N12 run on C in Fd-3m, +1.12% shear strain between [001] and [110] finished: total energy per atom referenced to zero strain = 1.203 meV/atom, shearing stress = 6.216 GPa